First-principles data

- MoReS4, sheet, +3% biaxial strain in its plane: MACE-MPA-0 (machine-learned potential) energy difference ΔE with respect to the unstrained lattice 31.76 meV/atom, avg. in-plane σ2D (tension > 0) 5.187 N/m
- F6 Ni1 Ti1 (No. 225), lattice fixed to that of NiZrF6: PBE+U magnetic moment per atom 0.25 μB per atom
- Ge1 Si2 (No. 164): DFT-PBE (remark: without LO-TO splitting) maximum zone-center phonon frequency (no LO-TO splitting) 481 cm⁻¹
- Sc6Ni16Si7 G-phase: DFT-PBE magnetic moment per atom 0.00 μB per atom
- Mo1 O6 W1 (No. 99): DFT (r2SCAN) (remark: doubtful: it includes the strain energy of another functional's geometry) ΔEf -2.18 eV/atom
- Al1 As2 Ga2 N1 (No. 44): DFT-PBE density 4.924 g/cm^3, mean nearest-neighbour distance 2.156 Å, a-axis length 3.721 Å, b 11.39 Å, unit-cell edge length c 5.255 Å, mean bond length between the N site and its 4 nearest neighbours 2.033 Å
- Pb2 S3 Se3 Sn4 (No. 10), +1.6% biaxial strain parallel to (001): DFT-PBEsol calculated band-gap energy 0.00 eV
- Al1 As3 Ga2 (No. 119): PET-OMAD-S (machine-learned potential) ΔEf -0.35 eV/atom